Simulation summary

We ran HSE06 hybrid DFT on sinoite (Si2ON2) and found that its calculated energy gap is 6.68 eV.